DFT results

formula	case	functional	remark	¹¹⁵In isotropic hyperfine coupling constant [MHz]	weakest principal hyperfine coupling to the indium-115 nucleus [MHz]	¹¹⁵In HFCC (intermediate-magnitude principal component) [MHz]	largest-magnitude principal value of the ¹¹⁵In hyperfine tensor [MHz]
low-density a-InGaZnO$_{4}$ (ρ = 5.24 g/cm³)	In atom (neighbours O at 2.07, 2.11, 2.16, 2.16 and 2.21 Å; nearest metal Ga at 2.99 Å; 7.29 Å from the defect) at an O vacancy holding one H (charge 0; as H on metal; the missing O was bonded to 1 In, 1 Ga and 1 Zn; nearest metals Ga at 1.7 Å, Zn at 1.9 Å, Zn at 2.9 Å, In at 3.1 Å and In at 3.6 Å)	HSE06 on r2SCAN geometries	not checked against measurements; a learned potential made the glass; it may ionize in a larger cell; this method's Ga and In couplings were 30 to 70% too small in two measured radicals; the isotropic part lacks core polarization	132	131	132	134